Computed values

When Ga$_{3}$AsSb$_{2}$ (space group Cmc2$_{1}$) is calculated with DFT (PBEsol), the enthalpy of formation is -0.16 eV atom⁻¹.
When the magnesium copper carbide Mg$_{2}$Cu$_{6}$C (space group Fm-3m) is calculated with DFT (PBEsol), the enthalpy of formation is 0.16 eV atom⁻¹.
We ran PET-MAD-S 1.6 (machine-learned potential) on the francium cadmium iodide FrCdI$_{3}$ (space group Pm-3m) and found that its enthalpy of formation is -1.29 eV atom⁻¹.
When the tantalum niobium nitride TaNbN$_{2}$ (space group Fmmm) is calculated with DFT (PBEsol), the enthalpy of formation is -0.78 eV atom⁻¹.